Sc2HfCo3 (P-3m1) was studied in DFT (r2SCAN), where its electronic density of states N(E_F) with SO coupling equals 0.36 per eV per atom and its cohesion energy calculated with SO coupling equals 5.02 eV atom⁻¹. Within DFT (r2SCAN), Pt2PdIn (P4/mmm) is found to have an electronic density of states N(E_F) with SO coupling of 0.78 per eV per atom. Within DFT (r2SCAN), YHf3Ru4 (R-3m) is found to have an electronic density of states N(E_F) with SO coupling of 0.24 per eV per atom and a cohesion energy calculated with SO coupling of 6.55 eV atom⁻¹. Tl2NiBr6 (Fm-3m) was studied in r2SCAN+U+rVV10, where its electronic density of states N(E_F) with SO coupling equals 0.50 per eV per atom. La2Pt3Al4Si (P-4m2) was studied in DFT (r2SCAN), where its electronic density of states N(E_F) with SO coupling equals 0.54 per eV per atom and its cohesion energy calculated with SO coupling equals 5.26 eV atom⁻¹. Y3Tl5 (Cmcm) was studied in DFT (r2SCAN), where its electronic density of states N(E_F) with SO coupling equals 0.52 per eV per atom. Sr2Ir3CuGe4 (P-4m2) was studied in DFT (r2SCAN), where its electronic density of states N(E_F) with SO coupling equals 0.56 per eV per atom. Nb5AlSb2 (I4/mcm) was studied in DFT (r2SCAN), where its electronic density of states N(E_F) with SO coupling equals 0.46 per eV per atom. Mg6Pt2Sn (Immm) was studied in DFT (r2SCAN), where its electronic density of states N(E_F) with SO coupling equals 0.38 per eV per atom. Within DFT (r2SCAN), V6AuSb (Pm-3) is found to have an electronic density of states N(E_F) with SO coupling of 0.43 per eV per atom. Y2SbBr2 (P-3m1) was studied in r2SCAN+rVV10, where its electronic density of states N(E_F) with SO coupling equals 0.30 per eV per atom. Hf4In5Al2 (P2/m) was studied in DFT (r2SCAN), where its electronic density of states N(E_F) with SO coupling equals 0.47 per eV per atom.